| Crystal | Space group | Case | Method | Remark | Result |
|---|---|---|---|---|---|
| amorphous Ga-Zn oxide (Ga:Zn = 1:2) | - | O atom (bonded to 1 Ga and 2 Zn; 3.78 Å from the defect) at an O vacancy (charge +2; the missing O was bonded to 1 Ga and 3 Zn; nearest metals Ga at 2.1 Å, Zn at 2.2 Å, Zn at 2.4 Å, Zn at 3.1 Å and Zn at 3.1 Å) | HSE06 on r²SCAN geometries | such values missed their lab check; a learned potential made the glass; the sign means little, as η is near 1 | quadrupole coupling C_Q of ¹⁷O -4.91 MHz |
| isolated slab with 6 metal-atom layers built from bulk P21/c Hf0.5Zr0.5O2 in the (001) orientation | - | Hf/Zr alternating plane by plane, ε_xx = ε_yy = -1.5%, unpassivated | one-shot HSE06 on r²SCAN+rVV10 orbitals and geometries | this method missed its lab check; the k-mesh can miss a band edge | ionisation energy (from the bulk band edge, face with the higher vacuum level) 8.62 eV; ionisation energy (from the bulk band edge, face with the lower vacuum level) 8.50 eV |
| alpha-quartz SiO2 | P3221 | interstitial C, net spin 0 μB at charge +2 and 1 μB at charge +1 | HSE | the same atoms are lower as another defect; one charge is never the lowest (negative U); the carrier changes its orbital on the way; one vibration describes it poorly; such barriers missed their lab check, and real ones can be far lower | classical capture barrier from the configuration-coordinate curves (hole capture at charge +1) 0.26 eV; Marcus capture barrier (hole capture at charge +1) 0.00 eV |
| Pt(MeCp)(CH3) adsorbed on Pt(111) | - | - | RPBE//rev-vdW-DF2 | the same calculation in rev-vdW-DF2 missed its lab check | formation energy (against Pt(s), CH4(g) and H2(g)) 8.17 eV |
| Ni in place of one Si atom 4.9 Å below the Ni/Si-terminated NiSi(111) surface | - | indexed with b < a < c | rev-vdW-DF2 | this method missed its lab check on pure metals | substitution energy (Ni taken from ferromagnetic solid Ni, Si returned to solid Si) 1.45 eV |
| gaseous BiH3⁻ | - | doublet, anion of: bismuth trihydride | ωB97X-D3(BJ) | the ion is at best metastable | Hirshfeld charge on the Bi atom -0.42 e; least positive Hirshfeld charge on one H atom -0.23 e; most positive Hirshfeld charge on one H atom -0.12 e; Hirshfeld spin population on the Bi atom 0.62; lowest Hirshfeld spin population on one H atom 0.01; highest Hirshfeld spin population on one H atom 0.18 |
| amorphous oxide with a metal composition of In:Ga:Zn = 1:2:1 | - | In atom (bonded to 5 O; 3.63 Å from the defect) at an O vacancy holding two H (charge 0; as two H on metals; the missing O was bonded to 1 In, 2 Ga and 1 Zn; nearest metals Ga at 1.8 Å, Ga at 2.1 Å, In at 2.1 Å, Zn at 2.6 Å and Zn at 3.6 Å) | HSE06 on r²SCAN geometries | such values missed their lab check, which had only other elements; a learned potential made the glass | quadrupole coupling C_Q of ¹¹⁵In 257 MHz |
| formation of RhH(NH2)Cl(PF3)2 from RhCl(PF3)2 and NH3 by gas-phase oxidative addition | - | - | ωB97X-D3(BJ) | - | Hirshfeld charge on the Rh in the product 0.25 e |
| gas-phase dissociative ionization e⁻ + Co(MeCp) → Co⁺ + MeCp + 2 e⁻ | - | - | B2GP-PLYP-D3(BJ)//ωB97X-D3(BJ) | not checked against measurements | thermochemical threshold energy at 0 K 10.26 eV |
| gas-phase dissociation GeMe3(NEtMe) → GeMe3 + NEtMe | - | - | PBE0-D3(BJ)//ωB97X-D3(BJ) | not checked against measurements | bond dissociation energy at 0 K 3.04 eV |
| bare Ru(0001) | - | reaction [C4H11O3P]* + Ru(dmbd)(CO)3 → [C4H11O3P]Ru(dmbd)(CO)2* + CO (Ru(dmbd)(CO)3 = tricarbonyl(2,3-dimethylbutadiene)ruthenium) at a full inhibitor layer of butylphosphonic acid (bound by BuPO3H2 → PC4H10O3* + ½ H2; 5.7 per nm²), less one molecule per cell,, 1.57 nm² cell, gas at 10 Pa | transition-state theory on rev-vdW-DF2//r²SCAN+rVV10 | not checked against measurements; a higher saddle may lie on the way; a spectator ligand has slipped on or left its metal; the reference layer relaxed to a lower form; with estimated vibrations | Arrhenius activation energy of the reaction from the adsorbed state (250 °C) 3.05 eV; log10 of the rate constant of the reaction from the adsorbed state in s⁻¹ (250 °C) -17.6; log10 of the reverse rate constant in s⁻¹ (250 °C) 11.0; log10 of the reaction probability per collision (250 °C) -33.7 |
| gas-phase NH2 elimination from Ta(NH2)4⁻ yielding Ta(NH2)3⁻ | - | - | ωB97M-V//ωB97X-D3(BJ) | not checked against measurements; the ion is at best metastable | dissociation energy at 0 K 3.83 eV |